CC(O)CHC(O)O(ads) on Rh(100) by rev-vdW-DF2 (remark: this method missed its lab check) -> reaction energy to form it from the gases CH4, H2O and H2 5.14 eV
CHCHCHCHCHCH(ads) on Ir(100) by rev-vdW-DF2 (remark: this method missed its lab check) -> ΔEf [CH4(g)/H2(g) reference] 3.52 eV
atomic O adsorbed on Ru(10-15) precovered with 2.2 tmm per nm², 1.35 nm² cell, tmm: trimethylenemethane by rev-vdW-DF2 (remark: this method missed its lab check on clean surfaces; the layer rearranges into a lower form than its reference; the search may have missed a lower arrangement of the layer) -> ΔEf [H2O(g)/H2(g) reference] -0.86 eV, adsorption energy difference from the bare surface (positive if weaker) -0.09 eV
atomic H adsorbed on Al/Ni-terminated NiAl(110) precovered with 3.0 Me-amd per nm², 1.64 nm² cell, Me-amd: N,N'-dimethylacetamidinate by r2SCAN+rVV10//rev-vdW-DF2 (remark: the same calculation in rev-vdW-DF2 missed its lab check on clean surfaces) -> ΔE_form, H2(g) reference -0.59 eV
SiH3SiH2SiH2 on the Co/Si-terminated (100) surface of CoSi at an initial CO coverage of 3.4 nm⁻², A = 1.17 nm² by rev-vdW-DF2 (remark: this method missed its lab check on clean surfaces; an adsorbate has partly split) -> ΔEf [SiH4(g)/H2(g) reference] -2.76 eV
interstitial O near the interface of Si2N2O on Si(001), 0.6 Å into the Si from interface 2, bonded to 2 Si at charge 0, bonded to 2 Si at charge -2, Fermi level at the VBM of Si, against O2 molecules by HISS (remark: one site in one model; the defect moves or rebonds away from this site; not checked against measurements) -> formation energy (q = 0) -4.15 eV, formation energy (q = -1) 0.53 eV